Computed values

wurtzite GaN (P63mc), Pb_Ga defect, total magnetization (μB): 1 for q = 0, 0 for q = -1 by DD-r2SCAN (remark: such values missed their lab check) -> spectral width of the emission at T = 0 K (h⁺ capture, initial q = -1) 0.44 eV
monoclinic ZrO2 (P21/c), Mo on Zr's site, net spin 2 μB at charge 0 and 3 μB at charge -1 by HSE06 hybrid DFT (remark: the host also self-traps holes; such values missed their lab check) -> spectral width of the emission at T = 0 K (h⁺ capture, initial q = -1) 0.50 eV
diamond cubic Si (Fd-3m), Sn_Si-H_i, total spin moment of 0 μB in the +1 charge state and 1 μB in the 0 charge state, with a metastable structure in the +1 charge state by DD-r2SCAN (remark: one charge is never the lowest (negative U); such values missed their lab check) -> PL FWHM (0 K, electron capture, initial charge +1) 0.10 eV
monoclinic HfO2 (P21/c), Zr on Hf's site next to interstitial H, net spin 1 μB at charge 0 and 0 μB at charge -1, in a metastable form at charge -1 by HISS (remark: one charge is never the lowest (negative U); a lower electronic state was found; the host also self-traps holes; such values missed their lab check) -> spectral width of the emission at T = 0 K (h⁺ capture, initial q = -1) 0.50 eV
4H-SiC (P63mc), F_C defect, quasi-cubic (k) C site, total magnetic moment 0 μB for q = +3 and 1 μB for q = +2, metastable configuration for q = +3 by r2SCAN meta-GGA (remark: one charge is never the lowest (negative U); such values missed their lab check) -> PL FWHM (0 K, electron capture, initial charge +3) 0.27 eV
β-Si3N4, Os_Si defect, total magnetization (μB): 1 for q = -3, 2 for q = -4 by HISS (remark: one charge is never the lowest (negative U); the spin is unsure; an unsure charge correction; such values missed their lab check) -> spectral width of the emission at T = 0 K (h⁺ capture, initial q = -4) 0.48 eV
zinc blende SiGe, C_i defect, alloy with ordered site occupancy, spin-only moment 0 μ_B at charge state 0, 1 μ_B at charge state -1 by DD-r2SCAN (remark: such values missed their lab check) -> PL FWHM (0 K, electron capture, initial charge 0) 0.03 eV, spectral width of the emission at T = 0 K (h⁺ capture, initial q = -1) 0.12 eV
α-quartz SiO2 (P3221), interstitial N, net spin 1 μB at charge 0 and 0 μB at charge -1 by DD-r2SCAN (remark: such values missed their lab check) -> PL FWHM (0 K, electron capture, initial charge 0) 0.55 eV, spectral width of the emission at T = 0 K (h⁺ capture, initial q = -1) 0.63 eV
ZrHfO4 (Pc), Ga_Hf defect, total magnetization (μB): 0 for q = -1, 1 for q = -2 by r2SCAN meta-GGA (remark: one charge is never the lowest (negative U); one charge would lose its carrier to a band; the host also self-traps holes; such values missed their lab check) -> spectral width of the emission at T = 0 K (h⁺ capture, initial q = -2) 0.49 eV
α-Al2O3 (R-3c), Sb on Al's site, net spin 0 μB at charge +2 and 1 μB at charge +1 by DD-r2SCAN (remark: one charge is never the lowest (negative U); such values missed their lab check) -> PL FWHM (0 K, electron capture, initial charge +2) 0.85 eV, spectral width of the emission at T = 0 K (h⁺ capture, initial q = +1) 0.80 eV